Calculated properties

| Formula | Space group | System | Method | Remark | Result |
|---|---|---|---|---|---|
| TiSi2(C54)(001), rearranged from the bare surface, at 30.6 adsorbed F per nm² | - | reaction HF(g) → F(surface) + 1/2 H2(g), A = 1.57 nm² per surface cell | RPBE//r²SCAN+rVV10 | not checked against measurements; a rebuilt layer, which a real surface needn't reach | average ΔE of reaction over the coverage range from zero to the present coverage -0.98 eV |
| In-doped GaN (P63mc, 6.25% of Ga sites substituted, 2.7×10²¹ cm⁻³) | - | neutral dopants on a regular lattice, r2SCAN cell of the dopant-free crystal, SOC off | TASK on r²SCAN geometries | not checked against measurements | Ω_cell × rms electron–dopant matrix element Mkk′ for k and k′ 0.61 Å⁻¹ apart at 1.21 eV from the band edge 45 eV Å³ |
| amorphous mixed oxide of indium, gallium and zinc in the atomic proportions 1:4:1 | - | O atom (bonded to 1 In and 2 Ga; 3.43 Å from the defect) at an O vacancy holding one H (charge -1; as H on metal; the missing O was bonded to 1 In, 1 Ga and 2 Zn; nearest metals Zn at 1.9 Å, Zn at 2.0 Å, Ga at 2.2 Å, In at 2.2 Å and Ga at 3.4 Å) | LAK on r²SCAN geometries | such values missed their lab check; a learned potential made the glass; metals trap two of the electrons, and in HSE06 such forms are almost never as stable as charge +1; includes a lasting rearrangement of the glass | ¹⁷O quadrupole coupling constant (C_Q) 4.66 MHz |
| interstitial H near the interface of pseudomorphic In0.5Ga0.5As on InP(001) | - | 3.1 Å into the In0.5Ga0.5As from interface 1, bonded to 1 As at charge +1, bonded to 1 Ga at charge -1 | HSE06 | one site in one model; this method missed its lab check | a_iso (75As, atom with the most spin, q = 0) 395.2 MHz |
| amorphous In2O3 (a-In2O3) | - | O atom (bonded to 4 In at 2.10 to 2.33 Å) (the lower in coupling of 2 such), quenched, defect-free, sample ID 5 | LAK on r²SCAN geometries | such values missed their lab check; a learned potential made the glass | ¹⁷O quadrupole coupling constant (C_Q) -3.28 MHz |
| amorphous gallium zinc oxide with an atomic Ga:Zn ratio of 5:1 | - | 11 non-hydroxyl O atoms (those within 4 Å of the defect) at interstitial H (charge -1; as a hydroxyl; nearest metals Ga at 2.3 Å, Ga at 2.4 Å, Ga at 2.4 Å, Zn at 2.7 Å and Ga at 3.1 Å) | r²SCAN | not checked against measurements; a learned potential made the glass; metals trap two of the electrons; includes a lasting rearrangement of the glass; without the cell's charged background, about 0.2 eV higher per unit of positive charge | mean O 1s binding energy shift in the initial-state approximation, relative to the same atoms without the defect -0.06 eV |
| hafnium carbide | Fm-3m | vacancy-mediated manganese diffusion, Hf-site substitutional–vacancy pair, vacancy also on the Hf site | PBEsol on r²SCAN geometries | the same calculation in r2SCAN missed its lab check; a lower path may be missing | extrinsic diffusion activation energy (fixed vacancy concentration) 3.67 eV |
| an O vacancy near the interface of HfO2/SiO2 on Si0.75Ge0.25(001) strained to Si | - | 0.3 Å into the Si0.75Ge0.25 from interface 1, the upper (001) face of Si0.75Ge0.25 against SiO2, total charge 0, reaction: Si-Si + H2S → Si-SH + H-Si | HISS | one path at one site in one model; an end point may not be fully relaxed; the path dips below its end; not checked against measurements | relative energy of the final state (zero: separated neutral site and H2S gas molecule) 0.65 eV |
| (111)-oriented polar orthorhombic Hf0.5Zr0.5O2 (space group Pca2_1) between short-circuited (0001)-oriented ruthenium electrodes | - | 6 cation planes thick, ordered alloy, hcp Ru strained to fit the film, abrupt single-domain model, polarization counted from cubic fluorite, with In in place of all the outermost cations and 1/2 O removed for each outermost cation at its top interface, polarized away from the top interface | RPBE on r²SCAN+rVV10 geometries | not checked against measurements | Ez in the film (+z along the out-of-plane polarization) -4.4 MV/cm |
| wurtzite GaN | P63mc | Sc on Ga's site next to Sc on Ga's site, charge 0, atom: N with 2 Ga at 1.93 Å and 2 Sc at 2.05 to 2.06 Å, 2.0 Å from the defect | r²SCAN | - | net Bader charge on N in the ground state -1.71 e; shift in the QTAIM atomic charge of N from its value in the defect-free crystal -0.10 e |
| aqueous conversion of [Ca(C2H3O2)(OH)(H2O)4] (distorted capped octahedral, singlet, ligand bound by 2 carboxyl O) to [Ca(C2H3O2)(OH)(H2O)3] (octahedral, singlet, ligand bound by 2 carboxyl O) | - | balanced by liquid water; ligand, in any protonation state: acetate | LC-ωPBE-D3(BJ)/SMD//B3LYP-D4 with no outer waters | not checked against measurements | standard Gibbs energy change (ΔG°, 25 °C) -7.2 kJ mol⁻¹ |
| gaseous SI2 | - | name: sulfur diiodide | G0W0@ωB97X-D3(BJ)//ωB97X-D3(BJ) | not checked against measurements | negative of the energy of occupied level 8 relative to vacuum, counted from the highest, degenerate levels grouped 21.9 eV; negative of the energy of occupied level 9 relative to vacuum, counted from the highest, degenerate levels grouped 24.4 eV |
| m-hafnium oxide | - | nearest-neighbor Nb_Hf–Sc_Hf pair, charge +1, spin 1/2, about C1 symmetry, nucleus: Hf with 7 O at 2.03 to 2.23 Å, 2.15 Å from the atom with the most spin | DD-PBE0 on HSE06 geometries | the isotropic part lacks core polarization | ¹⁷⁷Hf isotropic hyperfine parameter a_iso -17.8 MHz; dipolar ¹⁷⁷Hf hyperfine coupling constant T (A∥ = a_iso + 2T) -0.68 MHz |
| reaction Pt(CH3)3(Cp)* → Pt(CH2)(CH3)2(Cp)* + H* on Si-terminated PtSi(011) (axes b < a < c) precovered with 17.7 Pt per nm² | - | lateral cell area: 1.58 nm² | harmonic transition-state theory on rev-vdW-DF2 | this method missed its lab check on clean surfaces' barriers; the barrier may be far too high, as the path may not begin at the reactant's lowest pose; may be too fast, as any rise to the separated fragments isn't counted | base-10 logarithm of the reactive sticking coefficient at 300 °C 0.0 |
| bare α-Al2O3(0001) | - | reaction WCl5 → WCl4* + Cl* (dissociative adsorption), lateral cell size 1.37 nm² | HSE06-D3(BJ)//r²SCAN+rVV10 | - | calculated thin-slab band gap with surface states for the starting surface 6.16 eV; energy of the slab's highest occupied state with respect to vacuum prior to reaction -7.44 eV; lowest unoccupied energy level of the starting slab with respect to vacuum -1.28 eV; calculated thin-slab band gap including surface states at the transition state 2.56 eV; calculated thin-slab Eg including surface states in the adsorbed-product state 2.06 eV |
| polar Pca2₁ phase of HfO2 with 6.25 cat.% Sc and compensating vacancies on 1.56% of O sites | - | Hf30Sc2O63 SQS supercell, one configuration, matched to the polar phase's (111) plane at -1% biaxial strain, own lowest-energy orientation | HSE06 on r²SCAN+rVV10 geometries | not checked against measurements | energy above the polar Pca2_1 film -0.9 meV per formula unit |
| bare, unpassivated (101) surface of the anatase polymorph of TiO2 | - | Si atom (in H2ISi; bonded to 2 H and I, and to O of the surface) of reacted SiH2I2 (split into H2ISi (on O and Ti) and I (on Ti)), surface coverage 0.86 nm⁻² | HSE06 ΔSCF on r²SCAN+rVV10 geometries | its lab check passed, but had no case like this; other products may be lower | Si 2p3/2 core-level binding energy (CLBE, from the surface's pre-adsorption vacuum level, aligned to one measured peak) 107.14 eV |
| ZrSiO4 | I41/amd | P on Si's site next to Y on Zr's site, charge 0, atom: Y with 8 O at 2.22 to 2.44 Å, part of the defect | r²SCAN | - | net Bader charge on Y in the ground state 2.30 e |
| Ni2Al3 | P-3m1 | solute Ta atoms, chemical potentials bounded by the elemental phases or spontaneous vacancy formation, competing compounds not considered | r²SCAN | this method missed its lab check | equilibrium activation energy Q for diffusion via Al vacancies in the Ni-rich limit, measured from its lowest-energy site 2.79 eV; equilibrium activation energy for diffusion by the Al vacancy mechanism, relative to its most stable site (Al-rich limit) 3.86 eV |
| non-crystalline GeS2 | - | reaction S-S + CH3OH → S-OCH3 + H-S of one molecule with one S-S bond, single 2.06 Å S–S bond, a low-TS choice, attacked S linked to 1 S and 1 Ge, leaving S linked to 1 S and 1 Ge at an angle of 100° to the bond | r²SCAN+rVV10 | a learned potential made the glass; the highest of 2 saddles; a higher saddle may lie on the way | calculated HOMO–LUMO gap of the transition-state cell at Γ 1.58 eV |
| aqueous cleavage of the Si-O bond of Si(OSi(OH)3)F2-OSi(OH)3 (a cluster model of SiO2) by HF2⁻ | - | 3 extra explicit H2O, [etchant] = 1 M, associative pathway | ωB97M-V/C-PCM//B3LYP-D4 | this method missed its lab check; in ωB97M-V/SMD it lies below a neighboring minimum, so is no barrier from that side | free energy of the H-transfer transition state TS3 relative to the isolated reactants at 25 °C -5.2 kJ mol⁻¹ |
| water-induced Si–Ge bond scission in aqueous Si(GeH3)(OH)2-GeH3 (a molecular model of SiGe) | - | associative mechanism, in pure water, 6 extra water molecules treated explicitly | ωB97M-V/C-PCM//B3LYP-D4 | this method missed its lab check; the change with temperature is unreliable; ωB97M-V's barriers for Ge and SiGe are far above those from measured etch rates | base-10 logarithm of the per-bond Eyring rate (s⁻¹) in neat water at 80 °C -0.5; base-10 logarithm of the per-bond Eyring rate (s⁻¹) in neat water at 160 °C -0.1 |
| H migration (inward) at Mo3Si(110) (Si termination) | - | weakest-bound of 7 H adatoms per supercell (10.3 atoms/nm²), from its preferred subsurface site in the top 2.15 Å to its preferred site 2.15 to 4.3 Å below the surface, others still adsorbed | r²SCAN+rVV10 on rescaled rev-vdW-DF2 geometries | not checked against measurements | overall activation barrier Ea (not ZPE-corrected) 0.82 eV |
| boron nitride | F-43m | nearest-neighbor Mg_B–H_i pair, charge +1, spin 1/2, about Cs symmetry, nucleus: Mg with 4 N at 1.83 to 1.86 Å, part of the defect, 1.86 Å from the atom with the most spin | r²SCAN on HSE06 geometries | probably depends on the cell's size; the isotropic part lacks core polarization | A_iso(²⁵Mg) 5.07 MHz; ²⁵Mg axial hyperfine parameter b (A∥ = a + 2b) -2.14 MHz |